Calculated properties

Task: estimate the PW91 result for Cu₃InGa₂S₃Se₃ (P31m) (remark: doubtful: it includes the strain energy of another functional's geometry).
Answer: excess enthalpy over a mechanical mixture of P3m1 CuInSSe and P3m1 CuGaSSe -3.888 meV per atom